Calculated properties

Formula  Symmetry  System  Method  Remark  Result
Ta$_2$W$_3$S$_8$Se$_2$  Cm, monoclinic  ultrathin sheet, 2 layers  LDA  -  DOS within ~0.2 eV of E$_F$ 0.263 states/eV per atom
ordered Ta$_{0.5}$Nb$_{0.5}$W  P4/mmm, tetragonal  (110) face, 6.8 Å film  PBEsol  -  DOS within ~0.2 eV of E$_F$ 0.942 states/eV per atom
RhCo5Ni  R3m  (11-20) surface, 6.3 Å film  r²SCAN  -  DOS within ~0.2 eV of E$_F$ 0.880 states/eV per atom; near-E$_F$ spin polarization -62.71 %; largest local magnetic moment (spin contribution) 2.168 μ_B
Zr2PdGe2  P4/mbm  -  r²SCAN+D3(BJ)-ATM  doubtful: the average over energy may be far from the value at the Fermi level itself, and can even change the other way  DOS within ~0.2 eV of E$_F$ 0.433 states/eV per atom
BaCoSi  P4/nmm, tetragonal  (100) face, 9.7 Å film  r²SCAN+rVV10  -  DOS within ~0.2 eV of E$_F$ 0.635 states/eV per atom; near-E$_F$ spin polarization 4.12 %; largest local magnetic moment (spin contribution) 0.081 μ_B
Ag$_2$RhBr$_6$  P$\bar{3}$1m, trigonal  -  r²SCAN+rVV10  -  DOS within ~0.2 eV of E$_F$ 0.940 states/eV per atom
Hf4AuZnC2  P-6m2  -  vdW-DF3-opt2  -  DOS within ~0.2 eV of E$_F$ 0.615 states/eV per atom
Sc2Rh4ZnSn  R-3m  (10-10) surface, 3.8 Å film  r²SCAN+rVV10  -  DOS within ~0.2 eV of E$_F$ 0.430 states/eV per atom
ZnAl  P4/mmm, tetragonal  (110) face, 11.9 Å film  rev-vdW-DF2  -  DOS within ~0.2 eV of E$_F$ 0.375 states/eV per atom
ScTiIrNi  F-43m  -  rev-vdW-DF2  -  DOS within ~0.2 eV of E$_F$ 0.892 states/eV per atom; Fermi-surface average of v$_F$ 3.271 10⁵ m/s
HfNiGe$_2$  P4/nmm, tetragonal  (100) face, 5.7 Å film  HISS+SOC  -  DOS within ~0.2 eV of E$_F$ 0.414 states/eV per atom
Y5InAl4  P4/mmm  (110) surface, 5.1 Å film  r²SCAN  -  DOS within ~0.2 eV of E$_F$ 0.703 states/eV per atom